C2OZr4 (C2/m, No. 12) by r²SCAN => mean Bader charge (Zr) 1.44 e, mean Bader charge (C) -2.13 e, mean Bader charge (O) -1.49 e
Al5Si (Cmmm, No. 65) by r²SCAN => calculated band gap 0.00 eV
CuO2Ti4 (Cmcm, No. 63) by r²SCAN => mean Bader charge (Ti) 1.21 e, mean Bader charge (Cu) -1.79 e, mean Bader charge (O) -1.52 e
AuBi6Zr10 (P-31m, No. 162) by r²SCAN => plasma frequency 2.28 eV, rms Fermi velocity 2.65 ×10⁵ m/s, resistivity times mean free path 27.7 ×10⁻¹⁶ Ω m², lowest plasma frequency 1.87 eV, highest plasma frequency 2.93 eV, resistivity times mean free path along best axis 18.1 ×10⁻¹⁶ Ω m²
CsBr2F (P4/mmm) by r2SCAN+rVV10 => shear modulus 7.0 GPa, Young's modulus 18.8 GPa, Poisson ratio 0.35, density 4.02 g/cm³, hydrostatic bulk modulus 19.1 GPa, universal anisotropy index 12
InLaPtRh (P-6m2, No. 187) by r²SCAN => electrons per atom (filled shells, Pt 5d) 9.0, band centre from the Fermi level (filled shells, Pt 5d) -3.09 eV, electrons per atom (filled shells, In 5s) 1.2, band centre from the Fermi level (filled shells, In 5s) -6.13 eV, electrons per atom (filled shells, In 5p) 2.0, band centre from the Fermi level (filled shells, In 5p) -3.06 eV
Cl8In2Mg3 (C2/m, No. 12) by r2SCAN+rVV10 => nearest neighbours (Mg–Cl) 2.47 Å, nearest neighbours (In–Cl) 2.96 Å
Ga2Mo3Ti3 (Pmm2, No. 25) by r²SCAN => electrons per atom (filled shells, Ga 4p) 2.5, band centre from the Fermi level (filled shells, Ga 4p) -2.79 eV